DFT results

formula; symmetry; case; functional; remark; average electron effective mass [m_e]
SnCaBa2Te4; P2/m; -; MVS; doubtful; 0.40
Ga2CO; P-4m2; -; GGA-PBEsol; -; 0.16
TbSBr; P4/nmm; -; PBEsol+U; -; 0.40
HgMg3Se2Te2; P3m1; -; HSE12; -; 0.15
Sc2Ba2O5; C2/m; -; GGA-PBEsol; -; 0.93
AuRb2I; R-3m; -; GAM; -; 0.37
ZnScGaSe2STe; P1; -; GGA-PBEsol; -; 0.72
MnCd4Se2Te3; Imm2; -; r2SCAN meta-GGA; not the ground state; 0.09
InSeS; P21/c; -; DFT-LDA; -; 0.40
Li4OI2; I4/mmm; -; GGA-PBEsol; -; 0.66
KYLuF7; Amm2; -; AM05; -; 0.58
PtAgCsF6; P312; -; GGA-PBEsol; doubtful; 3.28
Ca4H6BrCl; C2/m; -; GGA-PBEsol; doubtful: it relaxed to a cell whose proportions differ from the given one's by over 8%; 0.56
GaCd2CsSe4; I-42m; -; r2SCAN+D4; -; 0.09
MgCaSe2; Cmcm; -; DFT-LDA; -; 0.20
AlInCu2O4; P2/m; -; r2SCAN meta-GGA; -; 0.58
Mg2Zn4S5Te; P3; -; r2SCAN meta-GGA; -; 0.20
Mg2CaSb2O8; P-3; -; r2SCAN meta-GGA; -; 0.47
AlRbCl6; P1; -; r2SCAN+D3(BJ)-ATM; doubtful; 3.72
Bi3SbTe4S2; Pm; -; r2SCAN+D4; -; 0.11
Zn3CdBe3Se7; R3m; -; r2SCAN meta-GGA; -; 0.20
Cr2Se3S; Cm; -; rVV10; doubtful; 1.68
Zn2CdS3; P3m1; (11-20)-plane biaxial strain: +2.4%; GLLB-SC; -; 0.18
In3Al2P2As3; Imm2; -; r2SCAN meta-GGA; -; 0.09